Calculated properties

With DFT (PBE), we obtain for a (100)-oriented surface of FeCoPd (No. 107) (5.6 Å thin film) a specific surface energy of 1.61 J/m2.
With r2SCAN meta-GGA, we obtain for a (100) film of OsSb2 (about 9 Å thick) a vacuum work function of 4.66 eV.